With HSE06 hybrid DFT, we obtain for cubic CaSiO3 perovskite a computed largest gap near E_F of 5.757 eV and a computed energy gap between occupied and unoccupied states of 5.757 eV.
With DFT-LDA, we obtain for Y substituting for Ca in CaSc2O4 (Cmcm) (1 in 6) a computed largest gap near E_F of 2.548 eV and a computed energy gap between occupied and unoccupied states of 0.000 eV.
Calculations on a neutral Si monovacancy (v_Si) in Sr3VSi2O8 (P-3m1, trigonal) (42-atom cell) with HSE06 hybrid DFT (remark: doubtful) yield a computed largest gap near E_F of 1.738 eV.
With LC-ωPBE, we obtain for a neutral Au monovacancy (VAu) in K3AuSn4 (Pmmn, orthorhombic) (32-atom cell) (remark: doubtful: the run may have ended in a false, metastable or unconverged electronic or spin state) a computed largest gap near E_F of 0.937 eV, a computed energy gap between occupied and unoccupied states of 0.000 eV, a total magnetic moment per cell of 0.000 μB and a largest atomic spin magnetic moment of 0.050 μB.